crystal, space group, theory, result
barium strontium sulfide (Ba5SrS6), "C2/m, No. 12", r²SCAN+rVV10, hole eff. mass (14° from a) 0.88 m_0; b-axis hole effective mass 0.91 m_0; hole effective mass at 14° from the normal to the ab plane 0.92 m_0
Li2MnSiS4, Pna21, DFT-r2SCAN, a-axis hole effective mass 2.4 m_0; b-axis hole effective mass 14 m_0; effective mass of holes in the c direction 20 m_0
yttrium gold selenide (YAuSe2), "Pc, No. 7", DFT-r2SCAN, b-axis hole effective mass 0.36 m_0; effective mass of holes in the c direction 0.38 m_0; effective mass of holes normal to the (100) plane 4.2 m_0
lithium protactinium vanadium oxide (LiPaVO5), "C2/c, No. 15", DFT-r2SCAN, b-axis hole effective mass 1.7 m_0; hole eff. mass (8° from a) 2.7 m_0; hole effective mass at 8° from the normal to the ab plane 7.9 m_0
MgFeCrO4, P4122, r²SCAN+U, hole effective mass m_h* in the (001) plane 2.4 m_0; effective mass of holes in the c direction 14 m_0
rubidium lithium tin oxide (Rb2Li14Sn3O14), "Immm, No. 71", DFT-r2SCAN, b-axis hole effective mass 3.9 m_0; a-axis hole effective mass 7.9 m_0; effective mass of holes in the c direction 8.1 m_0
CuFeICl3, "P1, No. 1", r²SCAN+U+rVV10, effective hole mass 3° away from the [1−10] direction 3.1 m_0; effective hole mass 15° away from the [11−1] direction 12 m_0; hole eff. mass (4° from c) 25 m_0
potassium sodium indium bromide (KNaIn2Br6), "R3, No. 146", r²SCAN+rVV10, hole effective mass m_h* in the (001) plane 2.5 m_0; effective mass of holes in the c direction 1.6 m_0
calcium lead selenide (CaPb4Se5), "I4/mmm, No. 139", r²SCAN+rVV10, hole effective mass m_h* in the (001) plane 0.16 m_0; effective mass of holes in the c direction 1.1 m_0
C9H15N5O3, "P-1, No. 2", r²SCAN+rVV10, b-axis hole effective mass 2.7 m_0
SrCaI2Br2, "C2/m, No. 12", r²SCAN+rVV10, effective hole mass 25° away from the [101] direction 0.40 m_0; b-axis hole effective mass 1.5 m_0; effective hole mass 14° away from the [10−1] direction 4.0 m_0
Ba2Mn(BO3)2, "R-3m, No. 166", r²SCAN+U, hole effective mass m_h* in the (001) plane 1.7 m_0; effective mass of holes in the c direction 3.3 m_0
Fr2Ga2As2O7, "Imm2, No. 44", DFT-r2SCAN, b-axis hole effective mass 1.6 m_0; a-axis hole effective mass 18 m_0
Mn3Rh2Se8, C2/m, DFT-r2SCAN, hole effective mass at 9° from the normal to the ab plane 0.64 m_0; hole eff. mass (9° from a) 1.4 m_0; b-axis hole effective mass 1.7 m_0
thallium praseodymium promethium telluride (Tl3PrPm2Te6), "C2/m, No. 12", r²SCAN+rVV10, effective mass of holes along c* 0.19 m_0; b-axis hole effective mass 0.25 m_0; a-axis hole effective mass 0.25 m_0
magnesium vanadium iodide (Mg2VI6), "P-31m, No. 162", r²SCAN+U+rVV10, hole effective mass m_h* in the (001) plane 4.4 m_0; effective mass of holes in the c direction 8.1 m_0